Simulation summary

diamond cubic Si, interstitial Nb, charge +2, spin 3/2, about Td symmetry, nucleus: Nb with 10 Si at 2.49 to 2.79 Å, part of the defect and with the most spin by r2SCAN on HSE06 geometries (remark: not checked against measurements; sensitive to the k-mesh) => ⁹³Nb NQCC 0.00 MHz